Calculated properties

CrFeO₃ [R-3] / r²SCAN+U / electron effective mass for density of states calculations 8.5 m_0 / effective DOS N_c (T = 300 K) 6.3e+20 cm^-3 / energy distance to the next-lowest conduction band with the same spin orientation 0.00 eV / energy of the opposite-spin conduction band minimum above the CBM 2.01 eV / effective mass of a hole (m*_h) 3.9 m_0 / hole DOS effective mass 7.1 m_0
MgEuF₄ [Cmcm] / r²SCAN shifted to the HSE06 gap / index of refraction for a-polarized light (589 nm) 1.52 / refractive index at 589 nm for light polarized along b 1.51 / n (E ∥ c, λ = 589 nm) 1.52
In₂Mg₄Ba [R-3m] / r²SCAN / reflectance dip wavelength 420 nm / R at the reflectance dip 62 %
Ga₂AgMg₃Y₃ [P-62m] / r²SCAN / density of electronic states at ε_F 0.40 per eV per atom
Ta4Pd [Fmmm] / r²SCAN / volume 17.3 Å3/atom
Co₂Bi₁₁O₂₀ [P1] / r²SCAN+U shifted to the HSE06 gap / index of refraction at 589 nm along a principal axis tilted 8° from a 2.46 / n(589 nm, E nearly ⊥ ac) 2.54 / refractive index at 19° from [001] at a wavelength of 589 nm 2.64
Ga₄Ag₄Mg₅ [I4/m] / r²SCAN / width of the hyperbolic frequency range 0.00 eV / average interband ε₂ between 800 and 2500 nm 71
Pd2Cu9Au [P4/mmm] / r²SCAN / 4d-projected electron count per Pd site in the occupied bands 9.5 / occupied Pd 4d band centre relative to E_F -3.02 eV / 3d-projected electron count per Cu site in the occupied bands 9.8 / occupied Cu 3d band centre relative to E_F -2.54 eV / 5d-projected electron count per Au site in the occupied bands 9.7 / occupied Au 5d band centre relative to E_F -5.19 eV
Au₅Pd₂La₅ [C2/m] / r²SCAN / interband contribution to ε_2 at 0.5 eV 86 / interband contribution to ε_2 at 0.75 eV 48 / interband contribution to ε_2 at 1 eV 34 / interband contribution to ε_2 at 1.25 eV 26 / interband contribution to ε_2 at 1.5 eV 19 / interband contribution to ε_2 at 2 eV 10
CuTlNaCl₆ [C2] / r²SCAN+U+rVV10 / 6s-projected electron count per Tl site in the occupied bands 1.0 / occupied Tl 6s band centre relative to the VBM -5.93 eV / 6p-projected electron count per Tl site in the occupied bands 1.3 / 3d-projected electron count per Cu site in the occupied bands 9.3 / occupied Cu 3d band centre relative to the VBM -3.20 eV / 3p-projected electron count per Cl site in the occupied bands 5.5
Mn₂Pr₃Sb₃O₁₄ [R-3m] / r²SCAN+U / modulus of elasticity in shear 87.8 GPa / modulus of elasticity 224 GPa / Poisson's ratio ν 0.28 / D_calc 6.41 g/cc / bulk modulus 167 GPa / universal anisotropy index A^U 0.04
Zn₂Sr₃ [R-3c] / r²SCAN / enthalpy of formation -0.10 eV atom⁻¹